Simulation summary

compound  space group  method  result
trigonal TiGe3C4  P3m1  HISS  calculated band-gap energy 1.6 eV
NbNi2In  Fm-3m  r²SCAN  lowest zone-centre optic mode frequency (negative when imaginary) 127.1 cm^-1
cubic Hf2FeCu  Fm-3m  PBEsol+SOC  calculated band-gap energy 0.0 eV
trigonal Sn3S2Se2Te2  P3m1  r2SCAN+D3(BJ)  lowest zone-centre optic mode frequency (negative when imaginary) 17.91 cm^-1